formula; symmetry; case; method; result
FeNiB; Ima2; -; PET-OMat-S (machine-learned potential); formation energy -0.2 eV/atom
SnSi3C2Ge2; Pmm2; +1.5% uniaxial strain along [010]; DFT (PBE); volume 17 Å³/atom
MoSeTe; P-6m2; -; optB88-vdW; mean electron effective mass 0.72 m_e
RuCoAl2; I4mm; -; DFT (PBE); density of states within about 0.4 eV of the Fermi level 0.523 states/eV per atom
Mg14AlSb; P-6m2; -; DFT (PBE); formation energy 0.0 eV/atom
Sn3Ge3N8; R-3m; -; hybrid DFT (HSE06); calculated band gap 1.4 eV
SbB3N4; P-6m2; -; revPBE; density of states within about 0.2 eV of the Fermi level 0.293 states/eV per atom
PdCu3InBi; P-6m2; -; BLYP; density of states within about 0.2 eV of the Fermi level 0.318 states/eV per atom